At the PBEsol level, Hg2SSe in Pmn2_1 (remark: doubtful) shows a shear modulus (Hill average) of 14.39 GPa, a Young's modulus (Hill average) of 39.69 GPa, a Poisson's ratio (Hill average) of 0.379, a longitudinal speed of sound in a polycrystal of 3.076 km/s, a transverse speed of sound in a polycrystal of 1.357 km/s and an elastic Debye temperature of 151.6 K. At the MACE-MPA-0 (machine-learned potential) level, Ge3CSi4O16 in C2 shows a shear modulus (Hill average) of 37.26 GPa, a Young's modulus (Hill average) of 77.66 GPa, a highest zone-centre vibration of the computed cell of 1100 cm⁻¹ and an energy of mixing from GeSiO4 and CSiO4 in the C2221 structure of 19.29 meV/atom. According to LDA, Cs2AgGaCl6 in P-3m1 has a shear modulus (Hill average) of 6.65 GPa, a Young's modulus (Hill average) of 17.82 GPa, an elastic constant C11 of 42.11 GPa, an elastic constant C12 of 13.68 GPa and an elastic constant C13 of 4.79 GPa. At the EAM (force field) level, CoNiPd2 in Pmm2 shows a shear modulus (Hill average) of 49.53 GPa, a Young's modulus (Hill average) of 135.5 GPa, a highest zone-centre vibration of the computed cell of 260.1 cm⁻¹, a Poisson's ratio (Hill average) of 0.368, a longitudinal speed of sound in a polycrystal of 4.767 km/s and a transverse speed of sound in a polycrystal of 2.178 km/s. According to PET-MAD-S 1.6+D3(BJ) (machine-learned potential), Sc4InGa2AlN8 in Cm has a shear modulus (Hill average) of 132.1 GPa, a Young's modulus (Hill average) of 328.3 GPa, a highest zone-centre vibration of the computed cell of 726.4 cm⁻¹, an energy of mixing from Sc4In3AlN8 and Sc4Ga3AlN8 in the Cm structure of 6.437 meV/atom, a Poisson's ratio (Hill average) of 0.243 and a longitudinal speed of sound in a polycrystal of 8.273 km/s. According to MACE-MPA-0 (machine-learned potential), Ga2Al3AsSb4 in R3m has a shear modulus (Hill average) of 26.01 GPa, a Young's modulus (Hill average) of 67.11 GPa, an elastic constant C11 of 93.99 GPa, an elastic constant C12 of 35.93 GPa, an elastic constant C13 of 29.46 GPa and an elastic constant C33 of 102.0 GPa. According to PET-OMAD-S (machine-learned potential), Ti2W3 in C2/m has a shear modulus (Hill average) of 60.13 GPa, a Young's modulus (Hill average) of 164.3 GPa, a Poisson's ratio (Hill average) of 0.366, a longitudinal speed of sound in a polycrystal of 4.547 km/s, a transverse speed of sound in a polycrystal of 2.091 km/s and an elastic Debye temperature of 280.5 K. According to MACE-MPA-0 (machine-learned potential), Pt3Pd2 in C2/m has a shear modulus (Hill average) of 57.19 GPa, a Young's modulus (Hill average) of 157.4 GPa, a Poisson's ratio (Hill average) of 0.376, a longitudinal speed of sound in a polycrystal of 4.104 km/s, a transverse speed of sound in a polycrystal of 1.829 km/s and an elastic Debye temperature of 246.4 K. At the PET-MAD-S 1.6 (machine-learned potential) level, Cu2In2STeSe2 in C2 shows a shear modulus (Hill average) of 20.86 GPa, a Young's modulus (Hill average) of 55.80 GPa, a highest zone-centre vibration of the computed cell of 287.1 cm⁻¹ and an energy of mixing from Cu2In2SSe3 and Cu2In2STe3 in the C2 structure of 4.764 meV/atom. At the GFN1-xTB (tight binding) level, GaAl2P3 in P3m1 shows a shear modulus (Hill average) of 35.34 GPa, a Young's modulus (Hill average) of 89.63 GPa, an elastic constant C11 of 118.2 GPa, an elastic constant C12 of 42.05 GPa, an elastic constant C13 of 34.33 GPa and an elastic constant C33 of 122.1 GPa. According to PET-MAD-S 1.6 (machine-learned potential), Ti2SiGe in C2/m has a shear modulus (Hill average) of 41.41 GPa and a Young's modulus (Hill average) of 111.5 GPa. According to MACE-MPA-0 (machine-learned potential), YLuS3 in R32 has a shear modulus (Hill average) of 27.02 GPa, a Young's modulus (Hill average) of 71.76 GPa, an elastic constant C11 of 104.6 GPa, an elastic constant C12 of 59.16 GPa, an elastic constant C13 of 50.80 GPa and an elastic constant C33 of 96.37 GPa. At the SevenNet-l3i5 (machine-learned potential) level, zinc-blende aluminum monophosphide in F-43m shows a shear modulus (Hill average) of 41.52 GPa, a Young's modulus (Hill average) of 107.3 GPa, an elastic constant C11 of 120.3 GPa, an elastic constant C12 of 68.91 GPa, an elastic constant C44 of 57.25 GPa and a Poisson's ratio (Hill average) of 0.292. According to MACE-MPA-0 (machine-learned potential), BaCu2B2O6 in I4/mcm (remark: not the ground state) has a shear modulus (Hill average) of 22.25 GPa, a Young's modulus (Hill average) of 58.89 GPa, an elastic constant C11 of 192.6 GPa, an elastic constant C12 of 87.29 GPa, an elastic constant C13 of 17.49 GPa and an elastic constant C33 of 40.43 GPa. At the PET-OMat-S (machine-learned potential) level, WSiC2 in P3m1 shows a shear modulus (Hill average) of 82.29 GPa, a Young's modulus (Hill average) of 219.1 GPa, an elastic constant C11 of 339.4 GPa, an elastic constant C12 of 184.1 GPa, an elastic constant C13 of 110.1 GPa and an elastic constant C33 of 460.9 GPa. At the MACE-MPA-0+D3(BJ) (machine-learned potential) level, MgCdTiSnO6 in R3 shows a shear modulus (Hill average) of 63.86 GPa, a Young's modulus (Hill average) of 168.9 GPa, an elastic constant C11 of 284.7 GPa, an elastic constant C12 of 141.8 GPa, an elastic constant C13 of 93.11 GPa and an elastic constant C33 of 227.2 GPa.